formula  space group  case  functional  remark  result
MoOBr2(ads) → MoBr2(ads) + O(ads) on the Mo(111) surface  -  -  r²SCAN+rVV10//rev-vdW-DF2  the same calculation in rev-vdW-DF2 missed its lab check  activation barrier from the adsorbed reactant 0.56 eV
halite-type GaN with ytterbium replacing 33.3% of the host cations  -  stress-free, Ga32Yb16N48 SQS supercell, one configuration  r²SCAN+rVV10  the same calculation in HSE06 missed its lab check; 4f levels left out  calculated band gap (counting any defect levels) 2.0 eV
gas-phase protolysis Rh(acac)(cod) + HCOOH → Rh(HCOO)(cod) + Hacac  -  Hacac: acetylacetone (enol), acac: acetylacetonate, cod: 1,5-cyclooctadiene  transition-state theory with Eckart tunneling on ωB97M-V//ωB97X-D3(BJ)  this method missed its lab check on rates; overstated, as the saddle lies below the reactants  log10 of the reaction probability per collision (100 °C, high-pressure limit) -4.8; log10 of the reaction probability per collision (200 °C, high-pressure limit) -4.5; log10 of the reaction probability per collision (300 °C, high-pressure limit) -4.7; log10 of the reaction probability per collision (400 °C, high-pressure limit) -4.8
gas-phase dissociative electron attachment e⁻ + SnMe3 → SnMe2 + CH3⁻  -  -  B2GP-PLYP-D3(BJ)//ωB97X-D3(BJ)  not checked against measurements  thermochemical threshold energy at 0 K 1.62 eV
orthorhombic nickel monosilicide  Pnma  0.2 at% Ni above stoichiometry  r²SCAN + transition-state theory with r²SCAN vibrations  this method missed its lab check on diffusion in compounds; a lower path may exist  Arrhenius activation energy at 300 °C of the net-transport (not tracer) diffusivity of Si (along c) 2.05 eV; log10 of the net-transport (not tracer) diffusivity of Si in cm²/s at 100 °C (along c) -29.9; log10 of the net-transport (not tracer) diffusivity of Si in cm²/s at 300 °C (along c) -20.2; log10 of the net-transport (not tracer) diffusivity of Si in cm²/s at 400 °C (along c) -17.5; prefactor of the net-transport (not tracer) diffusivity of Si (along c) 0.006 cm²/s; activation volume of the net-transport (not tracer) diffusivity of Si (along c) 1.02 atomic volumes
Ti  P63/mmc  Co on Ti's site  PBEsol on r²SCAN geometries  -  magnetic moment of Co 0.0 μB
HfO2  P42/nmc  interstitial Ni  r2SCAN meta-GGA  -  Bader charge of the Ni atom (defect charge +3) 1.32 e; Bader charge of the Ni atom (defect charge +2) 1.16 e; Bader charge of the Ni atom (defect charge +1) 0.72 e; Bader charge of the Ni atom (defect charge 0) 0.34 e; Bader charge of the Ni atom (defect charge -2) -0.37 e
gaseous InCl(NH2)2  -  name: diamidochloroindium  binary-encounter-Bethe (BEB) theory on Hartree-Fock orbitals with an ωB97M-V threshold  not checked against measurements  total electron-impact ionization cross section at 10 eV 0.0393 Å²; total electron-impact ionization cross section at 12 eV 0.369 Å²; total electron-impact ionization cross section at 15 eV 1.80 Å²; total electron-impact ionization cross section at 20 eV 4.36 Å²; total electron-impact ionization cross section at 30 eV 7.86 Å²; total electron-impact ionization cross section at 50 eV 11.1 Å²
monoclinic Al8Mo3  C2/m  0.2 at% Al above stoichiometry, axes chosen so that β = 101°  r²SCAN + transition-state theory with r²SCAN vibrations  this method missed its lab check on diffusion in compounds; a lower path may exist  Arrhenius activation energy at 300 °C of the net-transport (not tracer) diffusivity of Al (along c) 3.87 eV; log10 of the net-transport (not tracer) diffusivity of Al in cm²/s at 100 °C (along c) -53.2; log10 of the net-transport (not tracer) diffusivity of Al in cm²/s at 300 °C (along c) -34.9; log10 of the net-transport (not tracer) diffusivity of Al in cm²/s at 400 °C (along c) -29.9; prefactor of the net-transport (not tracer) diffusivity of Al (along c) 0.1 cm²/s; activation volume of the net-transport (not tracer) diffusivity of Al (along c) 0.80 atomic volumes
interstitial H in amorphous In-Ga-Zn oxide (In:Ga:Zn = 1:2:1)  -  mean over sites  HSE06 + transition-state theory with r²SCAN prefactors  a learned potential made the glass; not checked against measurements  log10 of the lowest-barrier hop's rate per second (charge +1, the proton moves to another O, at 100 °C) 3.4; log10 of the lowest-barrier hop's rate per second (charge +1, the proton moves to another O, at 250 °C) 6.1; log10 of the lowest-barrier hop's rate per second (charge +1, the proton moves to another O, at 400 °C) 7.5
a shorted capacitor of tetragonal (P4mm) BaTiO3 (001) between Al(001) electrodes  -  17 cation planes thick, ending in TiO2, fcc Al strained to fit the film, abrupt single-domain model  PBEsol with a finer k-mesh on r²SCAN+rVV10 geometries  the same calculation in HSE06 missed its lab check; carriers spilled into the film in r2SCAN+rVV10, so barriers and fields reflect a pinned band edge, not the interface  electron barrier (interface that the polarization points away from) -0.18 eV; electron barrier (interface that the polarization points toward) -0.20 eV; hole barrier (interface that the polarization points away from) 1.99 eV; hole barrier (interface that the polarization points toward) 2.01 eV
4H-silicon carbide  -  O interstitial paired with B replacing C (O_i–B_C), 4H, q = -1, C site (4 × Si at 1.89 Å)  r2SCAN meta-GGA  -  Bader charge of Si (mean over 2 atoms 2.0 Å from the defect's centre) 2.57 e; Bader charge of Si (one atom 2.1 Å from the defect's centre) 2.83 e; Bader charge of Si (one atom 2.4 Å from the defect's centre) 2.56 e; Bader charge of Si (one atom 2.5 Å from the defect's centre) 2.72 e; Bader charge of C (mean over 2 atoms 2.8 Å from the defect's centre) -2.70 e; Bader charge of C (one atom 3.0 Å from the defect's centre) -2.71 e
interstitial atom of S sitting inside the free-standing Janus 2H-MoSSe monolayer  -  -  r²SCAN+rVV10 + SOC  the same atoms are lower as another defect; such values missed their lab check  transition level above valence band (+2/+1) -0.43 eV; transition level below conduction band (+2/+1) 2.03 eV; transition level relative to the vacuum level (+2/+1) -6.25 eV; transition level above valence band (+1/0) 0.28 eV; transition level below conduction band (+1/0) 1.32 eV; transition level relative to the vacuum level (+1/0) -5.54 eV
NH3 on clean anatase TiO2(001)  -  associative (non-dissociative) adsorption at 0.78 nm⁻²  r²SCAN+rVV10  the real surface's reconstruction is left out; a bond of the surface opens  deformation energy of the surface 0.58 eV; deformation energy of the adsorbate 0.06 eV; interaction energy of the deformed adsorbate and surface -2.39 eV; nonlocal dispersion term of the adsorption energy -0.08 eV; zero-point energy change on adsorption 0.10 eV; highest harmonic wavenumber of the adsorbate 3565 cm-1
Al(CH2CHCH2)(C2H5)/RhAl(110) with mixed Al/Rh termination  -  -  rev-vdW-DF2  this method missed its lab check; a bond is so stretched that an adsorbate may be little more than its pieces  formation energy (against Al(s), CH4(g) and H2(g)) 2.32 eV
the gas-phase dissociative ionization e⁻ + HfI2 → HfI⁺ + I + 2 e⁻  -  -  r²SCAN-D4//ωB97X-D3(BJ)  not checked against measurements; includes a large, rough spin-orbit shift  thermochemical threshold energy at 0 K 10.60 eV
amorphous SiO2 film on amorphous InGaZnO4  -  O atom (bonded to 1 H at 1.00 Å, 1 Si at 1.68 Å and 1 Ga at 2.15 Å; bonded to the added H; 0.6 Å into the amorphous InGaZnO4 from the interface) at interstitial H (charge +1; at the interface) in a stack  HSE06 hybrid DFT  one small model of the interface; includes a wider rearrangement of the stack  intrinsic-atomic-orbital (IAO) charge of O (ground state) -0.79 e
wurtzite AlN with Ca on 25% of the cation sites and Ta on 12.5% of the cation sites  -  stress-free, one quasi-random Al30Ca12Ta6N48 cell, lowest unconstrained path found for polarization reversal in 48 formula units  r²SCAN+rVV10  -  volume per cation site (at the transition state) 25.03 Å³; c/a ratio (at the transition state) 1.578; calculated band gap (at the transition state) 1.5 eV
reduced-density amorphous InGaZnO4 (ρ = 5.24 g cm⁻³)  -  In atom (bonded to 6 O; 3.96 Å from the defect) at interstitial H (charge -1; as a hydroxyl; nearest metals Ga at 2.5 Å, In at 2.6 Å, In at 2.9 Å, Ga at 2.9 Å and In at 3.0 Å)  HSE06 on r²SCAN geometries  such values missed their lab check, which had only other elements; a learned potential made the glass; metals trap two of the electrons, and in HSE06 such forms are almost never as stable as charge +1; includes a lasting rearrangement of the glass  quadrupole coupling C_Q of ¹¹⁵In 152 MHz
Ir deposition on an Ir(111) substrate by thermal ALD with sequential exposures to IrF6 and then SiH(CH3)3  -  doses: 10 Pa for 2 s then 100 Pa for 10 s, with 5 s purges  a mean-field microkinetic model on RPBE//rev-vdW-DF2 (worse than guessing on published processes)  this model missed its lab check; no growth of Ir; that may be false, as this functional puts deposition too far uphill  net Ir growth per cycle (100 °C) 0.00 atoms/nm²
substitutional defect Sn_Se in an unsupported 2H-MoSe2 sheet one monolayer thick  -  -  r²SCAN+rVV10 + SOC  such values missed their lab check  transition level above valence band (-1/-2) 1.84 eV; transition level below conduction band (-1/-2) -0.38 eV; transition level relative to the vacuum level (-1/-2) -3.64 eV
WSi2  I4/mmm  randomly placed C atoms on Si sites, 5.8 per 100 lattice sites, or 9% of the Si sites  r²SCAN on PBEsol geometries  many defects may have changed form on relaxing; some light atoms bonded to each other  density of states at the Fermi level 0.15 states/(eV atom)
gaseous TiCl(OH)2  -  name: chlorodihydroxotitanium  ωB97M-V//ωB97X-D3(BJ)  a ground state's spin is unsure  change in the anion's energy on relaxing from the neutral's geometry -0.27 eV
formation of rearranged TiH3⁺ from TiH3(SH) by electron impact in the gas phase (other products: SH + 2e⁻)  -  -  ωB97M-V//ωB97X-D3(BJ)  not checked against measurements; unsure, as CCSD(T) disagrees  thermochemical threshold energy at 0 K 10.17 eV
a-InGaZnO (In:Ga:Zn = 3:1:1)  -  O atom (bonded to 2 In and 2 Zn at 2.06 to 2.17 Å), defect-free, melt-quenched sample 4  r2SCAN meta-GGA  such values missed their lab check; a learned potential made the glass  quadrupole coupling C_Q of ¹⁷O 3.40 MHz; field-gradient asymmetry η 0.64
Y-doped wurtzite GaN with Y on 16.7% of cation sites  -  (0001) film, in-plane biaxial strain +1%, a single quasi-random Ga40Y8N48 configuration  r²SCAN+rVV10  -  volume per cation site 24.80 Å³; c/a ratio 1.569; mean internal parameter u 0.3859; mean in-plane stress (positive if tensile) 3.2 GPa
the aqueous cleavage of the Si-C bond of SiF3-CH3 (a cluster model of a low-k organosilicate) by F⁻  -  4 further explicit waters, etchant at 1 mol/L, associative path  LC-ωPBE-D3(BJ)/SMD//B3LYP-D4  this method missed its lab check  Gibbs energy of the reactant complex relative to the separated reactants (25 °C) 36.2 kJ/mol; Gibbs energy of the first intermediate relative to the separated reactants (adduct, 25 °C) 3.2 kJ/mol; Gibbs energy of the second transition state relative to the separated reactants (Si-O forms, 25 °C) 24.5 kJ/mol; Gibbs energy of the second intermediate relative to the separated reactants (adduct, 25 °C) 22.9 kJ/mol; Gibbs energy of the third transition state relative to the separated reactants (Si-C breaks and H transfer, 25 °C) 122.2 kJ/mol; Gibbs energy of the product complex relative to the separated reactants (25 °C) -100.5 kJ/mol
transition state of the gas-phase reaction RuO4 + Si(CH3)(OSiH3)3 → RuO3(OSi(OSiH3)3)(CH3)  -  singlet path; second reactant: a molecular model of a methyl; surface modeled: a low-k organosilicate  ωB97X-D3(BJ)  spin-contaminated  magnitude of the imaginary frequency 373 cm-1; total Hirshfeld charge on the first reactant's atoms 0.11 e; magnitude of the net spin population on the first reactant's atoms 0.11
e + C2H5I → CH3 + CH2I+ + 2e (dissociative ionization, gas phase)  -  parent molecule: iodoethane  CCSD(T)//ωB97X-D3(BJ)  -  thermochemical threshold energy at 0 K 12.03 eV
H-covered Si(001)-2×1 with unrebonded SB steps  -  reaction PH3(g) + H* → PH2* + H2(g) (exchange with a surface group; the two bonds swap partners) at a surface Si atom at a step's edge, periodic surface cell, 4.73 nm²  ωB97M-V//r²SCAN+rVV10 with a CCSD(T) cluster correction  not checked against measurements  activation barrier (from the adsorbed state) 2.60 eV; transition-state energy (relative to the separated reactants) 2.34 eV; reverse barrier (from the adsorbed products) 2.48 eV; overall barrier (largest rise from any state to a later one, desorption included) 2.60 eV
cubic boron arsenide  F-43m  Co interstitial (Co_i)  G₀W₀@r²SCAN + r²SCAN relaxation energies  a lower state may be missing; less sure for a partly filled d or f shell; not converged with the cell's size; not checked against measurements  transition level above valence band (0/-1) 1.74 eV
homogeneous gas reaction in which SiCl(CH3)3 and BH3 swap ligands to yield SiH(CH3)3 and BH2Cl  -  -  transition-state theory with Eckart tunneling on ωB97M-V//ωB97X-D3(BJ)  not checked against measurements  log10 of the reaction probability per collision (100 °C, high-pressure limit) -11.6; log10 of the reaction probability per collision (200 °C, high-pressure limit) -10.1; log10 of the reaction probability per collision (300 °C, high-pressure limit) -9.1; log10 of the reaction probability per collision (400 °C, high-pressure limit) -8.3